Cd2 Hg2 S3 Te1 (Pmmm, no. 47)
functional: r²SCAN
E$_{f}$: -0.31 eV/atom

Al4 Br1 Cl1 I2 Te4 (P1, no. 1)
functional: rev-vdW-DF2
E$_{f}$: -0.79 eV/atom

MgZrPd2 (P63/mmc)
functional: optPBE-vdW
E$_{f}$: -0.66 eV/atom

C1 S8 Si3 (C2, no. 5)
functional: SevenNet-0+D3(BJ) (machine-learned potential)
E$_{f}$: -0.35 eV/atom

Mo1 Nb2 S8 Ta1 (P$\bar{6}$m2, no. 187)
functional: MACE-MPA-0 (machine-learned potential)
remark: doubtful: it includes the strain energy of another functional's geometry
E$_{f}$: -0.97 eV/atom

HfTaGe (I4/mmm)
functional: r²SCAN
E$_{f}$: -0.63 eV/atom

Fe1 Li2 Ni1 (P4mm, no. 99)
functional: optPBE-vdW
E$_{f}$: 0.10 eV/atom

V5Sb4 (I4/m)
functional: r²SCAN
E$_{f}$: -0.17 eV/atom

As1 Hg1 Se1 Tl1 (R3m, no. 160)
functional: RPA@r2SCAN
E$_{f}$: -0.03 eV/atom

Cs2 Ge1 Se4 Sn1 Sr1 (Cm, no. 8)
functional: mBEEF
remark: doubtful: it includes the strain energy of another functional's geometry
E$_{f}$: -1.14 eV/atom

Ca1 Ga6 Ni2 Pd2 (Amm2, no. 38)
functional: PBEsol
E$_{f}$: -0.53 eV/atom

BaMg2LaCo (P4/mmm)
functional: BEEF-vdW
E$_{f}$: -0.05 eV/atom

Co1 Cu4 Ni3 (P$\bar{4}$m2, no. 115)
functional: LDA
E$_{f}$: 0.07 eV/atom

Mo1 Nb2 Se8 Sn1 (Pmm2, no. 25)
functional: r2SCAN+D3(BJ)
E$_{f}$: -0.62 eV/atom

Co1 Ir1 Ni1 Ta1 (Pmmm, no. 47)
functional: PBEsol
E$_{f}$: -0.44 eV/atom

O6 Re1 W1, atomically thin sheet
functional: PBEsol
E$_{f}$: -1.78 eV/atom